compound, space group, theory, density of states N(E) averaged over approximately EF ± 0.2 eV [states/eV per atom]
Zr3C (zirconium carbide), P6_322, AM05, 0.984